First-principles data

| Formula | Space group | Functional | Remark | Elastic constant C44 [GPa] | Poisson's ratio (Hill average) | Longitudinal speed of sound in a polycrystal [km/s] | Transverse speed of sound in a polycrystal [km/s] | Elastic Debye temperature [K] |
|---|---|---|---|---|---|---|---|---|
| CsSnSb | P3m1 | PET-OMAD-S (machine-learned potential) | doubtful: it relaxed to a cell whose proportions differ from the given one's by over 8% | 18.15 | 0.281 | 2.593 | 1.433 | 139.3 |
| Ta3N2 | R-3c | MACE-MPA-0 (machine-learned potential) | - | 105.2 | 0.338 | 5.396 | 2.668 | 386.8 |